First-principles data

crystal	space group	case	method	remark	E_vac − E_VBM [eV]	measured
Sc2In2AlN5	Imm2	(010) surface, 4.6 Å film	GGA-PBE	-	4.20	-
(101̄0) w-indium nitride surface	-	9.2 Å slab	HSEsol	-	5.77	-
delafossite AgInO2	R-3m	(11-20) surface, 9.9 Å film	vdW-DF-cx	-	5.12	-
(112̄0) Li₂AuAlAs₂ surface	#160	8.5 Å slab	GGA-PBEsol	-	4.10	-
(110) lithium gallate surface	#123	4.2 Å slab	RPBE+D3	-	5.67	-
(100) ordered Mg₀.₂Cd₀.₂Hg₀.₆S surface	#44	8.3 Å slab	r²SCAN	-	6.00	-
(010) Ba₂CuO₃ surface	#71	8.2 Å slab	PBE+D3(BJ)	-	3.05	-
(110) ordered Sc₀.₅In₀.₅N surface	#123	4.6 Å slab	GGA-PBEsol	-	3.85	-
(101̄0) hexagonal gallium nitride surface	-	5.5 Å slab	GGA-PBEsol	-	5.79	GaN (P63mc): ionisation energy 7.5 eV (p-type; sum of electron affinity and band gap)
germanium carbide	-	two-dimensional crystal	PBE+D3(BJ)	-	4.84	-
WSSe	#156	two-dimensional crystal, 2 ML	HSE06@PBE	doubtful	5.87	-
(112̄0) ordered Sc₀.₅Al₀.₅N surface	#156	5.0 Å slab	GGA-PBEsol	-	4.36	-
rock-salt RbH	Fm-3m	(110) surface, 10.5 Å film	GGA-PBEsol	-	3.14	-
(100) GeSc₂Te₄ surface	#119	8.9 Å slab	GGA-PBEsol	-	4.82	-
(001) CdAs surface	#61	8.0 Å slab	GGA-PBEsol	-	4.66	-
WMo₂S₆	#8	two-dimensional crystal, layer number N = 1	PBE+D3(BJ)	-	5.81	-
(010) cotunnite strontium fluoride surface	-	7.5 Å slab	GGA-PBEsol	-	7.29	SrF2 (Fm-3m): ionisation energy 10.96 eV (printed as work function, counted from valence band top)
Sc2Ge2Se5	P-3m1	sheet, 1 layer	HSE	-	6.07	-
(112̄0) ordered Mg₀.₂₅Zn₀.₇₅O surface	#160	4.8 Å slab	GGA-PBE	-	5.63	-
(010) bismuth selenoiodide surface	#62	4.2 Å slab	PBE+D3(BJ)	-	6.00	BiSeI (Pnma): ionisation energy 6.3 eV (approximate, BiOI contamination on sample surface)
CaFCl	P63/mmc	(11-20) surface, 3.9 Å film	revPBE	-	7.97	-
Ba2HfO4	I4/mmm	(001) surface, 20.4 Å film	GGA-PBE	-	3.71	-
(100) ordered Cd₀.₂Hg₀.₈S surface	#44	6.2 Å slab	DFT-LDA	-	5.83	-
(112̄0) Mg₂ZnSTe₂ surface	#156	4.3 Å slab	GGA-PBE	-	5.80	-
PbF2	Fm-3m	(111) surface, 3.5 Å film	DFT-LDA	-	7.25	-
Al₄P₃N	-	two-dimensional crystal	HSE	-	5.73	-
(112̄0) ordered Cd₀.₂₅Hg₀.₂₅Zn₀.₅S surface	#156	7.9 Å slab	GGA-PBE	-	5.97	-
(001) rock salt magnesium selenide surface	#225	5.4 Å slab	SCAN	-	5.82	-
(112̄0) TlInP₂ surface	#160	6.4 Å slab	GGA-PBE	-	5.11	-
(101̄0) wurtzite zinc telluride surface	#186	7.5 Å slab	GGA-PBE	-	5.26	ZnTe (phase not stated): ionisation energy 5.76 eV (photothreshold)
stannite Cu2CdGeSe4	I-42m	(100) surface, 5.7 Å film	r²SCAN	-	5.42	-
2H-AuAlO2	P63/mmc	(10-10) surface, 12.7 Å film	HSE06@PBE	-	5.38	-